DFT results

r²SCAN+rVV10 shifted to the HSE06 gap predicts that Na3Bi3US8 (space group R-3m) has a refractive index perpendicular to the c axis at 589 nm of 2.79 and a refractive index n_c at 589 nm of 2.49.
r²SCAN+rVV10 predicts that NiNSe (space group P21/c) has a formation energy of -0.12 eV atom⁻¹.
r2SCAN gives Tm2S3 (thulium sulfide) (space group P2_1/m) a per-atom electron population of the occupied Tm(5d) states of 1.8, a per-atom electron population of the occupied S(3p) states of 4.7 and a centroid of the occupied S 3p PDOS (E_VBM = 0) of -2.32 eV.
r2SCAN gives Au2PbBi (space group Amm2) a density of states at the Fermi level of 0.42 per eV per atom.
r2SCAN predicts that intermetallic CaZnGa4 (space group Cmcm) has a worst-axis resistivity scaling figure of merit ρ_0 × λ of 18.8 ×10⁻¹⁶ Ω m².
r2SCAN predicts that intermetallic Mg5Pt (space group P-62m) has a real permittivity ε′ at 633 nm of -10 and an imaginary part of the dielectric function at 633 nm of 28.
r²SCAN with spin–orbit coupling gives MgCN2 (space group R-3m) a SOC-induced valence-band spin splitting of 0.00 meV, a k-linear spin-splitting coefficient of the valence band of 0.00 eV Å, a conduction-band spin splitting of 0.00 meV and a coefficient α of the linear-in-k spin splitting in the conduction band of 0.00 eV Å.
r2SCAN gives Er3Ni6Ga2 (space group Im-3m) an Er 5d projected DOS at the Fermi level (states/eV per Er atom) of 0.63, a Ni 3d projected DOS at the Fermi level (states/eV per Ni atom) of 0.41, a Ga 4s projected DOS at the Fermi level (states/eV per Ga atom) of 0.036 and a Ga 4p projected DOS at the Fermi level (states/eV per Ga atom) of 0.57.
r2SCAN predicts that intermetallic Ti2Co3Ni3 (space group Pmmm) has a smallest cobalt–cobalt separation d_min of 2.51 Å, a shortest Ti–Ni bond length of 2.51 Å and a smallest nickel–nickel separation d_min of 2.52 Å.
r²SCAN+rVV10 gives C15H12N2OS (space group P-1) an average Bader volume per C atom of 9.9 Å³, an average Bader volume per H atom of 6.1 Å³, an average Bader volume per O atom of 16.6 Å³, an average Bader volume per N atom of 15.9 Å³ and an average Bader volume per S atom of 25.1 Å³.
r2SCAN gives Sr2Ir4SnGe3 (strontium iridium tin germanide) (space group P-4m2) an intensity reflection coefficient at 450 nm of 50 %, an intensity reflection coefficient at 550 nm of 51 %, an intensity reflection coefficient at 633 nm of 57 % and an intensity reflection coefficient at 650 nm of 59 %.
r²SCAN+rVV10 predicts that Ag5AsSe4 (space group P1) has an electric field gradient (EFG) V_zz at arsenic nuclei of -14.2 ×10²¹ V/m², an EFG asymmetry parameter η at the As site of 0.19, an As NQCC (absolute value) of 106 MHz and a highest-frequency As NQR line of 53.5 MHz.
r2SCAN gives intermetallic Mn2Pd4GaSn (space group R-3m) a Mn-projected spin moment magnitude from a calculation with spin-orbit coupling of 4.11 Bohr magnetons and a total spin mag. moment incl. SO coupling of 8.76 μB per formula unit.
HSE06 gives CrNbO4 (space group P2/c) a highest Cr on-site moment magnitude within atom-centered spheres of 2.46 Bohr magnetons.
r2SCAN gives LaIn2Ga (space group P4/mmm) a density of states at the Fermi level of 0.53 per eV per atom.
r2SCAN gives intermetallic HfNiPd (space group I4mm) a formation energy of -0.57 eV atom⁻¹.
r²SCAN+rVV10 predicts that C40H28N2NiO6 (space group P-1) has a conduction-band effective mass at 9° to the b direction of 1.2 m_e, an effective mass of electrons at an angle of 10° to the normal of the (100) plane of 3.1 m_e and an effective electron mass at 11° to the ab-plane normal of 14 m_e.
r²SCAN+rVV10 gives LaPuNI2Br (space group C2/m) an atomic volume of 30.6 A^3/atom.
r²SCAN+rVV10 gives Y3P2Te (space group P63/mmc) a per-atom electron population of the occupied Y(4d) states of 2.0, a per-atom electron population of the occupied P(3p) states of 4.0, a normalized first moment of the occupied P 3p projected density of states about E_F of -3.12 eV, a per-atom electron population of the occupied Te(5s) states of 1.6, a normalized first moment of the occupied Te 5s projected density of states about E_F of -12.18 eV and a per-atom electron population of the occupied Te(5p) states of 4.6.
r²SCAN+U predicts that CoSc2TiO6 (cobalt scandium titanium oxide) (space group R3) has an average net Bader charge per Co atom of 1.40 e, an average net Bader charge per Sc atom of 2.11 e, an average net Bader charge per Ti atom of 2.35 e and an average net Bader charge per O atom of -1.33 e.
HSE06 predicts that Nb4OTe9I4 (space group C2/c) has a computed E_g (direct) of 1.00 eV, a computed band gap including spin-orbit coupling of 0.93 eV and a computed E_g^dir (with SOC) of 1.00 eV.
r2SCAN gives intermetallic Co5IrPt6 (space group Immm) a density of states at the Fermi level of 0.57 per eV per atom.
r2SCAN predicts that CaCu2Zn4 (space group I4/mmm) has a formation energy of -0.18 eV atom⁻¹.
r2SCAN predicts that ScNiGaN (scandium nickel gallium nitride) (space group P4/nmm) has a Ni NQCC (absolute value) of 13.7 MHz, a highest-frequency Ni NQR line of 6.84 MHz, an electric field gradient (EFG) V_zz at gallium nuclei of -6.04 ×10²¹ V/m², an EFG asymmetry parameter η at the Ga site of 0.00, a Ga NQCC (absolute value) of 25.0 MHz and a highest-frequency Ga NQR line of 12.5 MHz.